Calculated properties

ordered MoGe₀.₅Si₁.₅ in C2, #5 by optB88-vdW (remark: doubtful: it includes the strain energy of another functional's geometry) -> formation energy from the elements -0.11 eV/atom
CuBi₃O₆ in P2/m, #10 by HSE06 -> formation energy from the elements -0.88 eV/atom
WCu₅ in R32, #155 by HSE06 (remark: doubtful: it includes the strain energy of another functional's geometry) -> formation energy from the elements 0.45 eV/atom
BiGaF6 in R-3 by HSE06 -> formation energy from the elements -2.62 eV/atom
Nb₃TiC₄ in Cmmm, #65 by rev-vdW-DF2 -> formation energy from the elements -0.76 eV/atom
K₂MgSnS₄ in I4̄2m, #121 by LDA (remark: doubtful: it includes the strain energy of another functional's geometry) -> formation energy from the elements -1.15 eV/atom
AgIn₃Sb₂Te₂ in P4̄m2, #115 by optB88-vdW -> formation energy from the elements -0.16 eV/atom
LuHf₂NbO₈ in I4̄, #82 by MACE-MPA-0 (machine-learned potential) -> formation energy from the elements -3.47 eV/atom
Pt₅AlSn in P4/mmm, #123 by PET-OMat-S (machine-learned potential) -> formation energy from the elements -0.54 eV/atom
ordered In₀.₂₅Ga₀.₇₅Sb₀.₅As₀.₅ in Pm, #6 by HSE06 -> formation energy from the elements -0.29 eV/atom
Nb₂CoAl₈ in P4/mmm, #123 by MACE-MPA-0 (machine-learned potential) -> formation energy from the elements -0.37 eV/atom
vacancy-ordered double perovskite Cs₂PbCl₆ by HSE06 -> formation energy from the elements -1.42 eV/atom
NaBaAs in P6̄m2, #187 by PBEsol -> formation energy from the elements -0.72 eV/atom
LiGaTe₂ in R3̄m, #166 by MS1 -> formation energy from the elements -0.43 eV/atom
HfSi₂GeO₈ in Cmm2, #35 by MACE-MPA-0 (machine-learned potential) -> formation energy from the elements -2.66 eV/atom
ordered Sc₂As₀.₅Sb₀.₅Bi in P2/m, #10 by TM (remark: doubtful: it includes the strain energy of another functional's geometry) -> formation energy from the elements -0.93 eV/atom
HfSiO₄ in I4₁md, #109 by PBEsol -> formation energy from the elements -3.07 eV/atom [experiment: HfSiO4 (hafnon (zircon structure), I41/amd): formation enthalpy -2050.6 kJ/mol (298 K, drop solution calorimetry)]
MgZnHgO3 in P2/m by GAM -> formation energy from the elements -1.12 eV/atom
CaMn₂Si₂N in I4/mmm, #139 by MACE-MPA-0 (machine-learned potential) (remark: not the ground state) -> formation energy from the elements -0.60 eV/atom
GaTaO₄ in Cmmm, #65 by revTPSS -> formation energy from the elements -2.38 eV/atom
Cu2In4BiSbTe4 in C222 by PBEsol -> formation energy from the elements -0.13 eV/atom
In₂Ga₅N₄As₃ in Cm, #8 by r2SCAN -> formation energy from the elements -0.21 eV/atom
BaOs₂O₆ in P3̄1m, #162 by optB86b-vdW -> formation energy from the elements -1.62 eV/atom
HBiS₂ in C2/m, #12 by r²SCAN+D3(BJ) -> formation energy from the elements -0.36 eV/atom